DFT results

Formula	Symmetry	Case	Theory	Remark	Result
AlGa3N4	P-43m, #215	neutral missing Al atom (VAl), 32-atom supercell	PBEsol	-	net spin magnetic moment per cell 3 Bohr magnetons; maximum spin magnetic moment on a single atom 0.420 Bohr magnetons
AlScCu2O4	P-3m1, #164	N on the O site (NO) (next to 1 Cu), substituted fraction x = 1/16	PBEsol	-	net spin magnetic moment per cell 1 Bohr magnetons; maximum spin magnetic moment on a single atom 0.172 Bohr magnetons
SnSiO4	Cmmm, #65	Bi on the Sn site (BiSn), substituted fraction x = 1/4	r2SCAN	doubtful	net spin magnetic moment per cell 0.499 Bohr magnetons; maximum spin magnetic moment on a single atom 0.108 Bohr magnetons
CaSrF4	R-3m	neutral F interstitial, 24-atom cell	PBE	-	net spin magnetic moment per cell 1 Bohr magnetons; maximum spin magnetic moment on a single atom 0.420 Bohr magnetons
GaInScN3	Imm2, #44	neutral missing Sc atom (VSc), -2.4% biaxial strain in the (001) plane ({001} in the parent tetragonal cell), 30-atom supercell	PBEsol	-	net spin magnetic moment per cell 3.001 Bohr magnetons; maximum spin magnetic moment on a single atom 0.475 Bohr magnetons
LiNaN2O6	R-3, #148	Cd on the Li site (CdLi), substituted fraction x = 1/4	r2SCAN	-	net spin magnetic moment per cell 1 Bohr magnetons; maximum spin magnetic moment on a single atom 0.060 Bohr magnetons
MgCoGeO4	Imma	In substituting for Mg, 1 in 4	HSE06	doubtful	net spin magnetic moment per cell 0.000 Bohr magnetons; maximum spin magnetic moment on a single atom 2.492 Bohr magnetons
thallium tetrafluoroaluminate	P4/mmm, #123	O on the F site (OF) (1-fold site), doped with 12.5% oxygen	PBEsol	-	net spin magnetic moment per cell 1 Bohr magnetons; maximum spin magnetic moment on a single atom 0.616 Bohr magnetons
ZnMnSe2	R3m, #160	Cr on the Mn site (CrMn) (site 2 of 2), doped with 25% chromium	PBE	-	net spin magnetic moment per cell 19 Bohr magnetons; maximum spin magnetic moment on a single atom 4.240 Bohr magnetons
zirconium(IV) oxide	P42/nmc, #137	P on the O site (PO), substituted fraction x = 1/16	r2SCAN	-	net spin magnetic moment per cell 1 Bohr magnetons; maximum spin magnetic moment on a single atom 0.288 Bohr magnetons
2H-tungsten(IV) selenide	-	Fe on the W site (FeW), 25% Fe doping, +4.5% biaxial strain in the (0001) plane	rev-vdW-DF2	doubtful: the moment doesn't fit the electron count, so bands are partly filled on this k-mesh	net spin magnetic moment per cell 1.531 Bohr magnetons; maximum spin magnetic moment on a single atom 1.650 Bohr magnetons
silicon(IV) oxide	Pna21, #33	neutral H at an interstitial site (H_i), 24-atom supercell	PBEsol+D3(BJ)	-	net spin magnetic moment per cell 1 Bohr magnetons; maximum spin magnetic moment on a single atom 0.252 Bohr magnetons
magnesium metasilicate	P-1, #2	Cu on the Mg site (CuMg), substituted fraction x = 1/6	PBE	-	net spin magnetic moment per cell 1 Bohr magnetons; maximum spin magnetic moment on a single atom 0.640 Bohr magnetons
chalcopyrite SnMgAs2	-	neutral As self-interstitial (As_i), 32-atom supercell	PBEsol	doubtful	net spin magnetic moment per cell 0.381 Bohr magnetons; maximum spin magnetic moment on a single atom 0.040 Bohr magnetons
Ti2Si3C5	P3m1, #156	Ta on the Ti site (TaTi) (site 2 of 2), substituted fraction x = 1/6	LDA	doubtful	net spin magnetic moment per cell 0.003 Bohr magnetons; maximum spin magnetic moment on a single atom 0.001 Bohr magnetons
palmierite-type Sr3P2O8	-	neutral missing P atom (VP), 52-atom supercell	r2SCAN	-	net spin magnetic moment per cell 0.999 Bohr magnetons; maximum spin magnetic moment on a single atom 0.240 Bohr magnetons
Al2GeSiO7	Cm	F substituting for O (site 5 of 5), 3.57% F	r2SCAN	-	net spin magnetic moment per cell 1 Bohr magnetons
MoWSe4	Pmmn, #59	Bi on the Se site (BiSe) (next to 2 Mo and 1 W), doped with 6.25% bismuth	rev-vdW-DF2	doubtful: the moment doesn't fit the electron count, so bands are partly filled on this k-mesh	net spin magnetic moment per cell 0.727 Bohr magnetons; maximum spin magnetic moment on a single atom 0.094 Bohr magnetons
tungstia	P-421m, #113	N on the O site (NO) (next to 1 W), doped with 4.17% nitrogen	PBE	-	net spin magnetic moment per cell 1 Bohr magnetons; maximum spin magnetic moment on a single atom 0.417 Bohr magnetons
TiNi2MnO6	R3, #146	Co on the Ni site (CoNi) (site 1 of 2), substituted fraction x = 1/8	PBE	-	net spin magnetic moment per cell 5 Bohr magnetons; maximum spin magnetic moment on a single atom 2.388 Bohr magnetons
BiNbLi2O6	R3, #146	neutral Li-on-Nb antisite (LiNb), 40-atom supercell	PBEsol	-	net spin magnetic moment per cell 3.999 Bohr magnetons; maximum spin magnetic moment on a single atom 0.566 Bohr magnetons
lead scandium tantalum oxide	Amm2, #38	neutral Ta-on-Pb antisite (TaPb), 30-atom supercell	r2SCAN	doubtful: the moment doesn't fit the electron count, so bands are partly filled on this k-mesh	net spin magnetic moment per cell 0.777 Bohr magnetons; maximum spin magnetic moment on a single atom 0.210 Bohr magnetons
GeSi5	P-3m1	Al substituting for Ge, 1 in 8	HSE06	doubtful	net spin magnetic moment per cell 0.000 Bohr magnetons; maximum spin magnetic moment on a single atom 0.000 Bohr magnetons
NbFePb2O6	Pmm2, #25	N on the O site (NO) (next to 2 Nb), doped with 16.7% nitrogen	PBEsol+U	not the ground state; doubtful: the moment doesn't fit the electron count, so bands are partly filled on this k-mesh	net spin magnetic moment per cell 4.103 Bohr magnetons; maximum spin magnetic moment on a single atom 4.120 Bohr magnetons
Zr2S3Se	P-3m1, #164	neutral missing Se atom (VSe), 36-atom supercell	PBE+D3(BJ)	doubtful: the moment doesn't fit the electron count, so bands are partly filled on this k-mesh	net spin magnetic moment per cell 1.615 Bohr magnetons; maximum spin magnetic moment on a single atom 0.298 Bohr magnetons
gallium monoarsenide	P3m1, #156	Fe on the Ga site (FeGa), substituted fraction x = 1/18	PBE	doubtful: the moment doesn't fit the electron count, so bands are partly filled on this k-mesh	net spin magnetic moment per cell 4.25 Bohr magnetons; maximum spin magnetic moment on a single atom 3.613 Bohr magnetons
Ga2AlP2As	P3m1	Ge substituting for P (next to 3 Al and 1 Ga), 1 in 8	PBEsol	doubtful	net spin magnetic moment per cell 0.000 Bohr magnetons; maximum spin magnetic moment on a single atom 0.000 Bohr magnetons
MoWS2Se2	P-6m2, #187	Ga on the W site (GaW), substituted fraction x = 1/4	PBE	doubtful	net spin magnetic moment per cell 0.294 Bohr magnetons; maximum spin magnetic moment on a single atom 0.034 Bohr magnetons
Sc2YN3	Immm, #71	C on the N site (CN) (site 2 of 2), doped with 16.7% carbon	PBEsol	doubtful	net spin magnetic moment per cell 0.178 Bohr magnetons; maximum spin magnetic moment on a single atom 0.077 Bohr magnetons
NbTaLi2O6	R3, #146	neutral missing Nb atom (VNb), 40-atom supercell	PBEsol	-	net spin magnetic moment per cell 5 Bohr magnetons; maximum spin magnetic moment on a single atom 0.817 Bohr magnetons
MnRb2S2	Ibam, #72	Ba on the Rb site (BaRb), doped with 25% barium	PBEsol	-	net spin magnetic moment per cell 9 Bohr magnetons; maximum spin magnetic moment on a single atom 3.899 Bohr magnetons
W2S3Se	P3m1, #156	neutral missing W atom (VW) (next to 3 S and 3 Se), 24-atom supercell	PBE+rVV10L	doubtful: the moment doesn't fit the electron count, so bands are partly filled on this k-mesh	net spin magnetic moment per cell 1.125 Bohr magnetons; maximum spin magnetic moment on a single atom 0.167 Bohr magnetons